Simulation summary

[r²SCAN+rVV10, against HSE06's band edges] cubic Sc2GeSe4 (Fd-3m, no. 227), tin at the scandium position (Sn_Sc): donor energy level below the bottom of the conduction band = 1.16 eV, acceptor level above the VBM = 0.09 eV, deepest defect level measured from the nearest band edge = 0.09 eV